Computed values

With r2SCAN meta-GGA, we obtain for GaN (P63mc) (wurtzite structure, in tension along [0001], other stresses relaxed) a strain energy at 1% tensile strain of 1.2 meV atom⁻¹, a strain energy at 2.5% tensile strain of 7.9 meV atom⁻¹, a strain energy at 5% tensile strain of 31.3 meV atom⁻¹, a strain energy at 7.5% tensile strain of 68.3 meV atom⁻¹, a strain energy at 10% tensile strain of 116.9 meV atom⁻¹ and a strain energy at 12.5% tensile strain of 173.4 meV atom⁻¹.

With r2SCAN meta-GGA, we obtain for an ordered alloy with Sn substituting for 1 of 32 Si atoms in Si (Fd-3m) (neutral Si31Sn supercell, space group I-43m, (111)[11-2] shear, all other stress components relaxed) a stored elastic energy under 21% shear deformation of 129.6 meV atom⁻¹, a stored elastic energy under 24.5% shear deformation of 166.3 meV atom⁻¹, a stored elastic energy under 28% shear deformation of 205.3 meV atom⁻¹, a stored elastic energy under 31.5% shear deformation of 245.8 meV atom⁻¹, a stored elastic energy under 35% shear deformation of 286.1 meV atom⁻¹ and a stored elastic energy under 38.5% shear deformation of 325.9 meV atom⁻¹.